PET-OMat-S (machine-learned potential) run on Np2Te5 (No. 137), under uniaxial strain of +1.5% in the [110] direction finished: energy relative to the unstrained cell = 0.916 meV/atom, uniaxial stress, positive in tension = 0.667 GPa
PET-OMat-S (machine-learned potential) run on Ta3W3Mo2 (No. 71), under uniaxial strain of +2.4% in the [001] direction finished: energy relative to the unstrained cell = 6.551 meV/atom, uniaxial stress, positive in tension = 5.277 GPa
WC run on CaSb (No. 194), (0001)-plane biaxial strain: +3% (remark: doubtful: the k-mesh, or the interpolation on it, may be too coarse) finished: energy relative to the unstrained cell = 14.82 meV/atom, mean in-plane stress, positive in tension = 2.392 GPa
DFT (r2SCAN) run on KNbO3 (P4mm), +1% biaxial strain in the (110) plane finished: energy relative to the unstrained cell = 1.692 meV/atom, mean in-plane stress, positive in tension = 2.353 GPa